Simulation summary

With HSE06, we obtain for monoclinic HgCd₂Se₂Te in Cm a lattice parameter a of 14.75 Å, a unit-cell edge length b of 4.455 Å, a cell parameter along the c axis of 6.278 Å, a volumetric mass density of 6.323 g/cm^3, a mean nearest-neighbor separation of 2.691 Å and a lattice parameter β (conventional cell) of 115.1 degrees.

Calculations on Bi_Se (next to 1 Ca, 4 Mg and 1 Mn) in orthorhombic MnMg₂CaSe₄ in Fmmm (substituted fraction x = 1/16) with r2SCAN yield a lattice parameter a of 8.006 Å, a unit-cell edge length b of 8.016 Å, a cell parameter along the c axis of 11.14 Å, an average distance from the impurity site to the 6 nearest atoms of 2.916 Å and a change in cell volume per atom of 2.054 %.

Calculations on Sb_As in tetragonal CuBaAs in I4₁md (substituted fraction x = 1/10) with r2SCAN yield a lattice parameter a of 4.488 Å, a cell parameter along the c axis of 15.07 Å, an average distance from the impurity site to the 3 nearest atoms of 2.665 Å and a change in cell volume per atom of 1.668 %.

Calculations on Al_Pt in trigonal PtTiS₄ in P-3m1 (substituted fraction x = 1/6) with r2SCAN+D3(BJ) yield a lattice parameter a of 3.475 Å, a cell parameter along the c axis of 21.55 Å, an average distance from the impurity site to the 6 nearest atoms of 2.388 Å and a change in cell volume per atom of -1.944 %.

With r2SCAN, we obtain for Ir substituting for Fe in epsilon-FeSi in P213 (1 in 16) a lattice parameter a of 4.460 Å and an average distance from the impurity site to the 13 nearest atoms of 2.613 Å.

With r2SCAN+D3(BJ), we obtain for Nb_Mo (site 3 of 3) in monoclinic ordered W₀.₂₅Mo₀.₇₅S₀.₅Te₁.₅ in Pm (substituted fraction x = 1/6) a lattice parameter a of 6.225 Å, a unit-cell edge length b of 3.417 Å, a cell parameter along the c axis of 13.51 Å, an average distance from the impurity site to the 8 nearest atoms of 2.738 Å and a change in cell volume per atom of 0.480 %.

Calculations on Al_Sn (next to 2 S and 4 Se) in triclinic Sn₃Ti₂S₄Se₆ in P1 (substituted fraction x = 1/6) with rVV10 yield a lattice parameter a of 3.698 Å, a unit-cell edge length b of 8.860 Å, a cell parameter along the c axis of 11.40 Å, an average distance from the impurity site to the 6 nearest atoms of 2.574 Å and a change in cell volume per atom of -2.656 %.

Calculations on Cu_Ir in cubic IrCa₆Sr₂ in Fm-3m (substituted fraction x = 1/4) with r2SCAN yield a lattice parameter a of 11.45 Å, an average distance from the impurity site to the 6 nearest atoms of 2.873 Å and a change in cell volume per atom of 0.272 %.